| Crystal | Theory | Remark | Result |
|---|---|---|---|
| orthorhombic InGaN2(100) [wurtzite (11-20)] on tetragonal copper aluminum disulfide (101) | r2SCAN+rVV10 with HSE06 band edges | - | valence offset (film less substrate) 0.206 eV; conduction offset (film less substrate) -1.33 eV |
| cubic potassium oxide (111) on cubic ceria(111) | r2SCAN+rVV10 with HSE06 band edges | - | valence offset (film less substrate) 2.09 eV; conduction offset (film less substrate) 1.82 eV |
| cubic sodium oxide (111) on tetragonal tin dioxide (110), fit 4 | r2SCAN+rVV10 with HSE06 band edges | - | valence offset (film less substrate) 2.62 eV; conduction offset (film less substrate) 3.36 eV |
| I4/mmm Sr3Ti2O7(001) on P63/mmc WS2(0001) | r2SCAN+rVV10 with HSE06 band edges | - | valence offset (film less substrate) 0.326 eV; conduction offset (film less substrate) 2.27 eV |
| orthorhombic tetraindium triselenide (010) on cubic barium stannate (100) | r2SCAN+rVV10 with HSE06 band edges | - | valence offset (film less substrate) 3.20 eV; conduction offset (film less substrate) 1.24 eV |
| Fd-3m C(100) on Fm-3m NaF(100) | r2SCAN+rVV10 with HSE06 band edges | - | valence offset (film less substrate) 1.88 eV; conduction offset (film less substrate) -1.65 eV |
| I-42d CuInS2(110) on Fm-3m LaN(100) | r2SCAN+rVV10 with HSE06 band edges | - | valence offset (film less substrate) 0.215 eV; conduction offset (film less substrate) 0.761 eV |
| rhombohedral Ba3Nb2O8(01-12) on cubic strontium titanate (100) | r2SCAN+rVV10 with HSE06 band edges | - | valence offset (film less substrate) -0.369 eV; conduction offset (film less substrate) 2.49 eV |
| Fm-3m CaS(100) on R-3c Ba3W2O9(01-12) | r2SCAN+rVV10 with HSE06 band edges | - | valence offset (film less substrate) 1.98 eV; conduction offset (film less substrate) 0.449 eV |
| rhombohedral thallium(I) oxide (0001) on cubic cesium bromide (110) | r2SCAN+rVV10 with HSE06 band edges | - | valence offset (film less substrate) 1.29 eV; conduction offset (film less substrate) -3.31 eV |
| hexagonal molybdenum ditelluride (0001) on tetragonal Ag2BaGeS4(110) | r2SCAN+rVV10 with HSE06 band edges | - | valence offset (film less substrate) -0.680 eV; conduction offset (film less substrate) -1.10 eV |
| cubic magnesium selenide (100) on trigonal CaMg2Sb2(0001) | r2SCAN+rVV10 with HSE06 band edges | - | valence offset (film less substrate) -1.85 eV; conduction offset (film less substrate) -0.489 eV |
| cubic aluminum phosphide (100) on tetragonal PZT 50/50 (100) [perovskite (110)] | r2SCAN+rVV10 with HSE06 band edges | - | valence offset (film less substrate) 1.27 eV |
| orthorhombic calcium orthostannate (010) on cubic ceria(111) | r2SCAN+rVV10 with HSE06 band edges | - | valence offset (film less substrate) 0.203 eV; conduction offset (film less substrate) 1.20 eV |
| hexagonal silicon nitride (0001) on rhombohedral bismuth telluride (0001) | r2SCAN+rVV10 with HSE06 band edges | - | valence offset (film less substrate) 0.227 eV; conduction offset (film less substrate) 5.76 eV |
| orthorhombic distrontium germanide (100) on tetragonal Zr3GeO8(001) | r2SCAN+rVV10 with HSE06 band edges | - | valence offset (film less substrate) 4.98 eV; conduction offset (film less substrate) 0.0457 eV |
| cubic boron nitride (110) on monoclinic bismuth dioxide (100) | r2SCAN+rVV10 with HSE06 band edges | - | valence offset (film less substrate) -1.71 eV; conduction offset (film less substrate) 1.78 eV |
| rhombohedral RbTmO2(0001) on tetragonal copper indium diselenide (101) | r2SCAN+rVV10 with HSE06 band edges | 4f levels left out | valence offset (film less substrate) 0.0511 eV; conduction offset (film less substrate) 4.43 eV |
| tetragonal copper indium telluride (001) on tetragonal barium titanate (100) | r2SCAN+rVV10 with HSE06 band edges | - | valence offset (film less substrate) 0.919 eV; conduction offset (film less substrate) -1.53 eV |
| cubic silver phosphate (100) on tetragonal NdSF(001) | r2SCAN+rVV10 with HSE06 band edges | 4f levels left out | valence offset (film less substrate) 0.336 eV; conduction offset (film less substrate) 0.0507 eV |
| P-3m1 Cs2PtC2(11-20) on C2/c BiVO4(010) | r2SCAN+rVV10 with HSE06 band edges | - | valence offset (film less substrate) 2.42 eV; conduction offset (film less substrate) 0.799 eV |
| hexagonal Zr2N2S(0001) on hexagonal molybdenum ditelluride (0001) | r2SCAN+rVV10 with HSE06 band edges | - | valence offset (film less substrate) -0.0129 eV; conduction offset (film less substrate) 0.210 eV |
| orthorhombic molybdenum trioxide (100) on cubic rubidium iodide (110) | r2SCAN+rVV10 with HSE06 band edges | - | valence offset (film less substrate) -2.67 eV; conduction offset (film less substrate) -4.07 eV |
| orthorhombic barium hydride (100) on rhombohedral NaErS2(10-14) | r2SCAN+rVV10 with HSE06 band edges | 4f levels left out | valence offset (film less substrate) 0.00259 eV; conduction offset (film less substrate) 0.748 eV |